Task: estimate the DFT-r2SCAN result for rhombohedral LiScO2 [R-3m].
Answer: shear modulus μ 70 GPa and E-modulus 176 GPa